First-principles data

orthorhombic ordered NiGe0.5Si0.5(010) surface in Pmc2_1, No. 26, 17.2 Å film
functional: DFT (PBE)
γ_surf: 1.88 J/m^2

HfTiO4 in I-4m2, (100) surface, 7.8 Å film
functional: WC
E_vac − E_CBM: 3.77 eV